Simulation summary

formula & symmetry & theory & result \\
\hline
KLiPuSe$_{3}$ & Cmcm, orthorhombic & r2SCAN+rVV10 & magnitude of the Pu spin magnetic moment with spin-orbit coupling 3.99 μ_B \\
YZrCu & Cmcm, orthorhombic & r²SCAN & principal EFG component V$_{zz}$ at the Cu site -0.49 ×10²¹ V/m²; Cu quadrupolar asymmetry parameter η$_{Q}$ 0.88; modulus of the copper nuclear quadrupole coupling e²Qq/h 2.61 MHz; highest zero-field quadrupole resonance frequency of the Cu nuclei 1.46 MHz \\
TeAt$_{2}$ & P1, triclinic & r2SCAN+rVV10 & ΔE$_{f}$ 0.04 eV per atom \\
Rb$_{2}$NaYBr$_{6}$ & P2$_{1}$/c, monoclinic & r2SCAN+rVV10 & electron density-of-states effective mass 6.2 m0; effective density of states for electrons at room temperature 3.9e+20 cm^-3; energy separation to the next conduction band 0.00 eV; m$_{h}$* 6.8 m0; hole density-of-states effective mass 12 m0; effective density of states for holes at room temperature 1e+21 cm^-3 \\
Ba$_{7}$Ga$_{4}$Ge$_{9}$ & Fmm2, orthorhombic & r²SCAN & DOS at the Fermi level 0.37 per eV per atom \\
Mg$_{7}$Ga$_{2}$Al$_{2}$ & P-1, triclinic & r²SCAN & Ga 4s projected DOS at the Fermi level (states/eV per Ga atom) 0.080; Ga 4p projected DOS at the Fermi level (states/eV per Ga atom) 0.48; Al 3p projected DOS at the Fermi level (states/eV per Al atom) 0.48 \\
YbAl$_{3}$AmO$_{7}$ & Cmm2, orthorhombic & r²SCAN & ytterbium site moment -0.46 μ_B; americium site moment 5.90 μ_B \\
NbIrCuGa & F-43m, cubic & HSE06 & calculated bandgap energy 0.78 eV \\
BaSn$_{2}$P$_{2}$ & R-3m, rhombohedral & r2SCAN+rVV10 & shear modulus G 34.8 GPa; Young modulus 84.2 GPa; Poisson coefficient 0.21; calculated density 5.30 g cm⁻³; bulk modulus −V(∂P/∂V) 47.6 GPa; universal elastic anisotropy index 1.7 \\
Zr3RhN & Cmcm & r²SCAN & shear modulus G 76.1 GPa; Young modulus 199 GPa; Poisson coefficient 0.31; calculated density 7.70 g cm⁻³; bulk modulus −V(∂P/∂V) 171 GPa; universal elastic anisotropy index 0.27 \\
BaCaZnSe3 & Cmcm & r2SCAN + spin-orbit coupling & SOC-induced valence-band spin splitting 0.00 meV; valence-band spin-splitting strength α$_{v}$ 0.00 eV Å; magnitude of the conduction-band spin splitting 0.00 meV; spin-splitting coefficient α for conduction electrons 0.00 eV Å \\
Y3Pd4In7 & C2/m & r²SCAN & In 5p PDOS per atom integrated over occupied states 2.2; barycentre of the filled part of the In 5p band referenced to the Fermi energy -2.98 eV \\
K$_{3}$NdSm$_{2}$S$_{6}$ & C2/m, monoclinic & r2SCAN+rVV10 & shortest Sm–S distance 2.82 Å; shortest Nd–S distance 2.85 Å; shortest K–S distance 3.17 Å \\
Na$_{2}$SiP$_{2}$ & Ibam, orthorhombic & r²SCAN & atomic volume 21.7 Å3/atom \\
ordered TlI$_{0.4}$Cl$_{0.6}$ & C2/m, monoclinic & r2SCAN+rVV10 & atomic volume 36.1 Å3/atom \\
RbTl$_{2}$ErBr$_{6}$ & R3, rhombohedral & r2SCAN+rVV10 & in-plane (ab) electron effective mass 1.6 m0; m$_{e}$*[001] 0.87 m0 \\
ordered ZnSiAs$_{0.5}$P$_{1.5}$ & C2, monoclinic & r²SCAN & elastic stiffness constant C$_{44}$ 71.1 GPa; elastic stiffness constant C$_{55}$ 50.4 GPa; elastic stiffness constant C$_{66}$ 73.7 GPa; elastic stiffness constant C$_{15}$ -17.7 GPa; elastic stiffness constant C$_{25}$ 2.3 GPa; elastic stiffness constant C$_{35}$ 16.3 GPa \\
LaIr$_{2}$Al$_{3}$ & C2/m, monoclinic & r²SCAN & Al 3p PDOS per atom integrated over occupied states 2.1; barycentre of the filled part of the Al 3p band referenced to the Fermi energy -3.71 eV \\
YFePd$_{6}$ & P4/mmm, tetragonal & r²SCAN & ΔE$_{f}$ -0.49 eV per atom \\
BaCr$_{2}$PaO$_{8}$ & P-1, triclinic & r2SCAN+U & principal EFG component V$_{zz}$ at the Ba site -5.90 ×10²¹ V/m²; Ba quadrupolar asymmetry parameter η$_{Q}$ 0.40; modulus of the barium nuclear quadrupole coupling e²Qq/h 33.7 MHz; highest zero-field quadrupole resonance frequency of the Ba nuclei 17.3 MHz \\
orthorhombic trichromium dicarbide & - & r²SCAN & Im ε$_{inter}$ at ħω = 3 eV 22; Im ε$_{inter}$ at ħω = 5 eV 12 \\
V$_{4}$CrRu$_{5}$ & P4/mmm, tetragonal & r²SCAN & V 3d PDOS per atom integrated over occupied states 3.8; barycentre of the filled part of the V 3d band referenced to the Fermi energy -2.88 eV; Cr 3d PDOS per atom integrated over occupied states 4.9; barycentre of the filled part of the Cr 3d band referenced to the Fermi energy -1.86 eV; Ru 4d PDOS per atom integrated over occupied states 7.3; barycentre of the filled part of the Ru 4d band referenced to the Fermi energy -3.44 eV \\
ordered Zr$_{0.75}$Ti$_{0.25}$Se$_{2}$ & R-3m, rhombohedral & r2SCAN+rVV10 & shear modulus G 16.8 GPa; Young modulus 43.2 GPa; Poisson coefficient 0.28; calculated density 5.17 g cm⁻³; bulk modulus −V(∂P/∂V) 27.4 GPa; universal elastic anisotropy index 11 \\
Au$_{4}$Zn$_{2}$In & Cmcm, orthorhombic & r²SCAN & R at λ = 450 nm 77 %; R at λ = 550 nm 76 %; R at λ = 633 nm 79 %; R at λ = 650 nm 79 % \\